DFT results

OsRuFe2P4 (Pm)
functional: MS-B86bl
atomic volume: 12.3 Å^3/atom